Compound, Space group, Theory, Transverse speed of sound in a polycrystal [km/s], Elastic Debye temperature [K]
LaTlInBiSe4, P2/m, r²SCAN, 1.722, 181.8
Y3Zn2Ag, P-3m1, PET-OMAD-S (machine-learned potential), 2.093, 247.7
Fe7Co2Al3, Immm, EAM (force field), 3.265, 468.4
Mg2ZnCd2O5, Cm, SevenNet-0 (machine-learned potential), 2.565, 356.3
Sc6IrRh3Sn2, I4mm, SevenNet-0 (machine-learned potential), 1.850, 233.8
La2InGe, Amm2, PBEsol, 2.014, 218.7
Hf3Co6B3SiGe2, Fmm2, PET-OMat-S (machine-learned potential), 3.291, 475.5
Ir3Rh5Sn4, Pm, PET-MAD-S 1.6 (machine-learned potential), 2.005, 267.7